Calculated properties

harmonic transition-state theory on optB88-vdW//rev-vdW-DF2 gives the reaction Ir(CH2CHCHCH2)(Cp)* → Ir(CH2CHCHCH2)* + (Cp)* on Ir(211) (remark: the same calculation in rev-vdW-DF2 missed its lab check on barriers; DFT didn't follow the whole path) a log₁₀ of the forward rate constant kf (s⁻¹) at 200 °C of 12.6, a log₁₀ of the forward rate constant kf (s⁻¹) at 300 °C of 12.6, a log₁₀ of the forward rate constant kf (s⁻¹) at 400 °C of 12.6 and a log10 of the backward rate constant in site⁻¹ s⁻¹ at 300 °C and unit coverages of -3.7. harmonic transition-state theory on optB88-vdW//rev-vdW-DF2 gives the reaction cyclo[C(CH3)(CHC(CH3)(O))OSi]* → SiC(CH3)(CHC(CH3)(O))(O)* on Rh(100) (remark: the same calculation in rev-vdW-DF2 missed its lab check on barriers; further bonds break past the saddle) a log₁₀ of the forward rate constant kf (s⁻¹) at 200 °C of -10.3, a log₁₀ of the forward rate constant kf (s⁻¹) at 300 °C of -6.3, a log₁₀ of the forward rate constant kf (s⁻¹) at 400 °C of -3.5 and a log10(k_−1/s⁻¹), reverse step, T = 300 °C of 8.9. harmonic transition-state theory on rev-vdW-DF2 predicts that the reaction Ru(cymene)(chd)* → Ru(cymene)* + chd* on Ru(0001) precovered with 7.5 O per nm² (1.59 nm² cell, chd: 1,3-cyclohexadiene, cymene: p-cymene) (remark: this method missed its lab check on clean surfaces' barriers; includes a transfer of charge that depends on the cell, and is probably overstated; the path may rise further; only an estimate, as no saddle converged; may be too fast, as any rise to the separated fragments isn't counted) has a log₁₀ of the forward rate constant kf (s⁻¹) at 200 °C of 2.4, a log₁₀ of the forward rate constant kf (s⁻¹) at 300 °C of 4.1 and a log₁₀ of the forward rate constant kf (s⁻¹) at 400 °C of 5.4. harmonic transition-state theory on r2SCAN+rVV10//rev-vdW-DF2 gives the reaction MoH2Cp2* → MoHCp2* + H* on Mo(321) precovered with 10.8 NH per nm² (1.67 nm² surface supercell) (remark: the same calculation in rev-vdW-DF2 missed its lab check on clean surfaces' barriers; a pose with a barely broken bond is lower; an adsorbed state may be short-lived; no saddle, as the path falls straight to the products; may be too fast, as any rise to the separated fragments isn't counted) a log₁₀ of the forward rate constant kf (s⁻¹) at 200 °C of 13.0, a log₁₀ of the forward rate constant kf (s⁻¹) at 300 °C of 13.1 and a log₁₀ of the forward rate constant kf (s⁻¹) at 400 °C of 13.1.